Calculated properties

Task: estimate the PET-OMat-S (machine-learned potential) result for a trigonal Cd3Se2Te(11-20) slab [P3m1] (9.0 Å film).
Answer: γ_surf 0.21 J/m^2

Task: estimate the WC result for a Ruddlesden-Popper Sr2TiO4(001) slab (6.3 Å film) (remark: doubtful: it includes the strain energy of another functional's geometry).
Answer: γ_surf 0.83 J/m^2

Q: What does PET-OMat-S (machine-learned potential) give for a cubic PbGe(110) slab [F-43m] (9.1 Å film)?
A: The γ_surf is 0.47 J/m^2.

Q: What does PBE give for a monoclinic ordered Sc0.6Al0.4N(100) slab [C2/m] (13.9 Å film)?
A: The γ_surf is 1.74 J/m^2.

Task: estimate the r2SCAN result for the (100) surface of ZrTi2O [Cmmm] (4.7 Å film).
Answer: γ_surf 1.91 J/m^2

Q: What does PBE give for a hexagonal ZnS(10-10) slab (13.0 Å film) (remark: doubtful: it includes the strain energy of another functional's geometry)?
A: The γ_surf is 0.36 J/m^2.

Q: What does r2SCAN give for a vacancy-ordered double perovskite Cs2WCl6(111) slab [Fm-3m] (12.2 Å film) (remark: doubtful: it includes the strain energy of another functional's geometry)?
A: The γ_surf is 0.09 J/m^2.

Q: What does LDA give for the (001) surface of ZrS [P4/nmm] (5.4 Å film)?
A: The γ_surf is 0.53 J/m^2.

Q: What does PBE give for a monoclinic CdHgZnS3(010) slab [Cm] (8.1 Å film)?
A: The γ_surf is 0.27 J/m^2.

Q: What does r2SCAN give for the (11-20) surface of Ga2AlAs2Sb [P3m1] (4.1 Å film)?
A: The γ_surf is 0.52 J/m^2.

Task: estimate the MACE-MPA-0 (machine-learned potential) result for the (010) surface of In2GaSb2As [Cm] (9.0 Å film).
Answer: γ_surf 0.40 J/m^2

Q: What does PBE give for a β-Co(110) slab (9.8 Å film) (remark: doubtful)?
A: The γ_surf is 2.91 J/m^2.
Measurements on Co (Fm-3m) find a mean surface energy of 1.95 J/m² (solid at melting point).

Q: What does PET-OMat-S (machine-learned potential) give for a rhombohedral CoAg(10-10) slab [R-3m] (6.2 Å film)?
A: The γ_surf is 0.95 J/m^2.

Task: estimate the PET-MAD-S 1.6 (machine-learned potential) result for a wurtzite LiCl(11-20) slab (5.9 Å film).
Answer: γ_surf 0.25 J/m^2

Q: What does PET-MAD-S 1.6+D3(BJ) (machine-learned potential) give for a trigonal InBPSb(11-20) slab [P3m1] (7.9 Å film)?
A: The γ_surf is 0.76 J/m^2.

Q: What does PBEsol give for a monoclinic Ga2Al3P3As2(010) slab [Cm] (5.9 Å film)?
A: The γ_surf is 0.92 J/m^2.

Q: What does r2SCAN give for a cubic ZrSiO4(110) slab [F-43m] (11.7 Å film) (remark: doubtful: it includes the strain energy of another functional's geometry)?
A: The γ_surf is 1.53 J/m^2.

Q: What does LDA give for a monoclinic AgAl4(100) slab [C2/m] (12.3 Å film) (remark: doubtful: it includes the strain energy of another functional's geometry)?
A: The γ_surf is 1.22 J/m^2.

Task: estimate the RPBE result for the (10-10) surface of Li5Mg [P-62m] (4.6 Å film) (remark: doubtful: it includes the strain energy of another functional's geometry).
Answer: γ_surf 0.52 J/m^2

Task: estimate the SevenNet-l3i5 (machine-learned potential) result for a monoclinic BaCa5(010) slab [C2/m] (12.0 Å film).
Answer: γ_surf 0.29 J/m^2

Q: What does vdW-DF-C09 give for the (100) surface of Ni2MnGa [I4/mmm] (5.6 Å film) (remark: doubtful: it includes the strain energy of another functional's geometry)?
A: The γ_surf is 2.51 J/m^2.

Task: estimate the EAM (force field) result for a hexagonal CoFe(11-20) slab [P-6m2] (3.6 Å film).
Answer: γ_surf 2.04 J/m^2

Task: estimate the MACE-MPA-0 (machine-learned potential) result for a rhombohedral Fe2Ni3(10-11) slab [R-3m] (6.4 Å film).
Answer: γ_surf 2.41 J/m^2

Task: estimate the optB88-vdW result for an orthorhombic ZrNbZn2(010) slab [Amm2] (9.5 Å film) (remark: doubtful: it includes the strain energy of another functional's geometry).
Answer: γ_surf 1.86 J/m^2

Q: What does PET-OMAD-S (machine-learned potential) give for a B2 AgCd(110) slab (9.4 Å film)?
A: The γ_surf is 0.86 J/m^2.

Task: estimate the PET-OMat-S (machine-learned potential) result for a cubic PtPdSi(110) slab [F-43m] (4.1 Å film).
Answer: γ_surf 1.26 J/m^2

Q: What does MACE-MPA-0 (machine-learned potential) give for an orthorhombic TiO2(010) slab [Pnma] (3.7 Å film) (remark: doubtful)?
A: The γ_surf is 0.33 J/m^2.
Experimentally, TiO2 (rutile, P42/mnm) has a mean surface energy of 2.2 J/m² (anhydrous surface).

Task: estimate the PBE+D3 result for a tetragonal AlNO4(100) slab [I-4] (4.6 Å film).
Answer: γ_surf -0.71 J/m^2

Q: What does revPBE give for a trigonal MgCd2PAs(11-20) slab [P3m1] (4.2 Å film) (remark: doubtful: it includes the strain energy of another functional's geometry)?
A: The γ_surf is 0.37 J/m^2.

Q: What does r2SCAN give for a monoclinic W3Ge2Si4(110) slab [C2/m] (7.6 Å film) (remark: doubtful: it includes the strain energy of another functional's geometry)?
A: The γ_surf is 2.27 J/m^2.

Q: What does SevenNet-0+D3(BJ) (machine-learned potential) give for an orthorhombic HfSnO4(100) slab [Cmmm] (13.6 Å film)?
A: The γ_surf is 1.16 J/m^2.

Q: What does LDA give for an ilmenite CdSnO3(0001) slab (14.8 Å film)?
A: The γ_surf is 0.74 J/m^2.